Computed values

## LaPdPt in Cmcm
DFT (r2SCAN) results
La 5d PDOS at E_F (states/eV/La atom): 0.41
La 4f PDOS at E_F (states/eV/La atom): 0.041
Pd 4d PDOS at E_F (states/eV/Pd atom): 0.070
Pt 5d PDOS at E_F (states/eV/Pt atom): 0.12